Computed values

We ran DFT-r2SCAN on a defect pair of an Y dopant on a Zr site and an Y dopant on a Zr site in monoclinic zirconium(IV) oxide (charge state 0) (remark: such values missed their lab check, which had only other elements) and found that its initial-state Zr 3d binding-energy shift from the perfect crystal (one atom 4.2 Å from the defect's centre) is 0.20 eV, its initial-state Zr 3d binding-energy shift from the perfect crystal (one atom 4.5 Å from the defect's centre) is -0.01 eV and its initial-state Zr 3d binding-energy shift from the perfect crystal (one atom 4.6 Å from the defect's centre) is -0.01 eV.